Compound & Case & Method & Result \\
\hline
second transition state in the aqueous cleavage of the Si-Si bond of Si(SiH3)2(OH)-SiH3 (a cluster model of silicon) by water (helped by ethylenediamine) & 3 further explicit waters, etchant at 1 mol/L, associative path; at this point: Si-Si breaks and H transfer & B3LYP-D4/C-PCM & r(Si–Si_leaving) 2.612 angstrom; imaginary-mode frequency νi (magnitude) 916 1/cm \\
intermediate in the aqueous oxidation of the Si-Si bond of Si(OH)3-SiH3 (a cluster model of silicon) by H2O2 & no further explicit waters, etchant at 1 mol/L, multistep oxidation; at this point: adduct & B3LYP-D4/C-PCM & r(Si–Si_leaving) 2.383 angstrom \\
second transition state in the aqueous cleavage of the Si-Si bond of SiH2F-SiH3 (a cluster model of silicon) by F⁻ & 3 further explicit waters, etchant at 1 mol/L, associative path; at this point: Si-Si breaks & B3LYP-D4/C-PCM & r(Si–Si_leaving) 3.441 angstrom; imaginary-mode frequency νi (magnitude) 48 1/cm \\
second transition state in the aqueous cleavage of the Si-Si bond of Si(OH)3-SiH3 (a cluster model of silicon) by HF & 6 further explicit waters, etchant at 1 mol/L, associative path; at this point: Si-Si breaks and H transfer & B3LYP-D4/C-PCM & r(Si–Si_leaving) 3.239 angstrom; imaginary-mode frequency νi (magnitude) 128 1/cm \\
oxidative addition Rh(acac)(g) + Si2H6(g) → Rh(SiH3)2(acac)(g) & acac: acetylacetonate & ωB97X-D3(BJ) & length of the reacting Si–Si bond in the second reactant 2.33 angstrom; MBO(Si–Si) for the reacting bond in the second reactant 0.95; Hirshfeld charge of the reacting Si atom in the second reactant 0.2 e \\
third transition state in the aqueous cleavage of the Si-Si bond of SiH2-Si on an edge of a ten-atom cage cut from silicon and capped with H, as on a (100) face (a cluster model of silicon) by HF2⁻ & 3 further explicit waters, etchant at 1 mol/L, associative path; at this point: H transfer & B3LYP-D4/C-PCM & r(Si–Si_leaving) 3.664 angstrom; imaginary-mode frequency νi (magnitude) 869 1/cm \\
intermediate in the aqueous oxidation of the Si-Si bond of Si(SiH3)2(OH)-SiH3 (a cluster model of silicon) by H2O2 with NH3 & 3 further explicit waters, etchant at 1 mol/L, its parts already together, multistep oxidation; at this point: adduct & B3LYP-D4/C-PCM & r(Si–Si_leaving) 2.367 angstrom \\
second transition state in the aqueous oxidation of the Si-Si bond of SiH2(OH)-SiH2OH (a cluster model of silicon) by peracetic acid & 3 further explicit waters, etchant at 1 mol/L, multistep oxidation; at this point: Si-O forms, Si-Si breaks and O-O breaks & B3LYP-D4/C-PCM & r(Si–Si_leaving) 2.419 angstrom; imaginary-mode frequency νi (magnitude) 420 1/cm \\
first transition state in the aqueous oxidation of the Si-Si bond of SiH2(OH)-SiH3 (a cluster model of silicon) by peracetic acid & 3 further explicit waters, etchant at 1 mol/L, multistep oxidation; at this point: Si-O forms and 2 H transfers & B3LYP-D4/C-PCM & r(Si–Si_leaving) 2.353 angstrom; imaginary-mode frequency νi (magnitude) 548 1/cm; length of the forming Si–O bond 1.987 angstrom; ∠(forming bond, bond to LG) 92 degrees \\
gaseous Si(SiCl3)Cl & name: chloro(trichlorosilyl)silicon & ωB97X-D3(BJ) & silicon–silicon distance 2.381 angstrom; distance from central Si to ligand Cl 2.068 angstrom; Cl-Si-Si angle (at the central atom) 93 degrees \\
first transition state in the aqueous cleavage of the Si-Si bond of SiH(SiH3)(OH)-SiH3 (a cluster model of silicon) by acid hydrolysis with H3O⁺ & 3 further explicit waters, etchant at 1 mol/L, associative path; at this point: Si-O forms and H transfer & B3LYP-D4/C-PCM & r(Si–Si_leaving) 2.349 angstrom; imaginary-mode frequency νi (magnitude) 521 1/cm; length of the forming Si–O bond 2.409 angstrom; ∠(forming bond, bond to LG) 83 degrees \\
first transition state in the aqueous cleavage of the Si-Si bond of SiH2(OH)-SiH3 (a cluster model of silicon) by HF2⁻ & 3 further explicit waters, etchant at 1 mol/L, associative path; at this point: Si-F forms & B3LYP-D4/C-PCM & r(Si–Si_leaving) 2.343 angstrom; imaginary-mode frequency νi (magnitude) 79 1/cm; length of the forming Si–F bond 2.253 angstrom; ∠(forming bond, bond to LG) 76 degrees \\